crystal	symmetry	functional	remark	energy relative to the composition-weighted average of BiTaO4 and InTaO4 in their P-1 forms [meV per atom]
InBiTa2O8	P-1, #2	vdW-DF3-opt1	doubtful: the cell and its end members may not have kept one structure	2.957